We ran DFT (PBEsol) on the band of the symmetric N-H stretch of NH2 bonded to two Hf (2 modes per cell) at the reacting site before the step N-H* + MoO2Cl2 → N-MoO2Cl* + HCl on aminated monoclinic HfO2(001) with 3.8 bridging NH2 and 3.8 bridging OH per nm² (1.1 nm² cell) (remark: such values missed their lab check in r2SCAN+rVV10) and found that its intensity-weighted average harmonic wavenumber is 3397 cm⁻¹. When the band of the umbrella of CH3 bonded to N (4 modes per cell) at the reacting site after the step O-SiMe3* + SiH(NMe2)3 → O-SiH(NMe2)2* + SiMe3(NMe2) (earlier: SiMe3(NMe2) binds at O-H and loses NMe2 as HNMe2) on OH-terminated α-cristobalite SiO2(101) with 4.9 single Si-OH groups per nm² (1.6 nm² cell) is calculated with r2SCAN+rVV10 (remark: such values missed their lab check in r2SCAN+rVV10; the product may have lower forms), the intensity-weighted average harmonic wavenumber is 1448 cm⁻¹ and the harmonic wavenumber ν̃ of the deuterated analogue (D instead of H) is 1098 cm⁻¹. We ran RPBE at r2SCAN's lattice on the N_As-Ga_As complex in zinc-blende GaAs (charge 0, Cs symmetry, local vibrational mode: the highest of 3) (remark: the ground state's spin is unsure; another spin is lower in r2SCAN) and found that its vibrational wavenumber in the harmonic approximation using a cell with 64 sites and a single k point is 456 cm⁻¹. When C on Ge's site next to N on Ge's site in diamond-cubic Ge (space group Fd-3m) (at the measured lattice, charge -3, C1 symmetry, local vibrational mode: the 3rd highest of 5, mainly a stretch of Ge-N) is calculated with r2SCAN meta-GGA, the ν_harm is 534 cm⁻¹, the vibrational wavenumber in the harmonic approximation using a cell with 64 sites and a single k point is 517 cm⁻¹, the ν̃_harm (¹⁴N → ¹⁵N at the defect's N) is 525 cm⁻¹ and the harmonic vibrational wavenumber after ¹²C → ¹³C isotopic substitution of the defect's C is 527 cm⁻¹. When the Si_Zn-Ag_Zn complex in wurtzite ZnO (space group No. 186) (charge +1, C1 symmetry, local vibrational mode: the highest of 5, mainly a stretch of O-Si) is calculated with HSE06 at r2SCAN's lattice (remark: its lab check passed, but had no case like this), the ν_harm is 920 cm⁻¹. When the band of the O-H stretch of OH bonded to two Zn (one mode per cell) at the reacting site before the step O-H* + AlMe3 → O-AlMe2* + CH4 on amorphous InGaZnO4 with 6.9 OH per nm² (1.2 nm² cell) is calculated with DFT (PBEsol) (remark: such values missed their lab check in r2SCAN+rVV10; one small patch, and a learned potential made the glass), the ν̃_harm is 3642 cm⁻¹. When the band of the symmetric Pt-C stretch of CH3 bonded to Pt (one mode per cell) at the reacting site after the step Pt(MeCp)Me3 → C9H15Pt* + H* (Pt(MeCp)Me3 dissociates at a C-H bond of the ring's methyl) on bare Ir(111) (1.0 nm² cell) is calculated with DFT (PBEsol) (remark: such values missed their lab check in r2SCAN+rVV10; the product may have lower forms), the ν̃_harm is 565 cm⁻¹. When the band of the rock of CH3 bonded to Si (mixed with the antisymmetric Si-C stretch of CH3 bonded to Si; the 2nd highest in wavenumber of 3 such; 2 modes per cell) at the reacting site after the step O-H* + SiMe3(NMe2) → O-SiMe3* + HNMe2 on Si0.5Ge0.5(100), with OH on each dimer's Si and H on its Ge, on alternate sides of the row (1.2 nm² cell) is calculated with DFT (PBEsol) (remark: one random arrangement of the alloy; the product may have lower forms), the intensity-weighted average harmonic wavenumber is 744 cm⁻¹.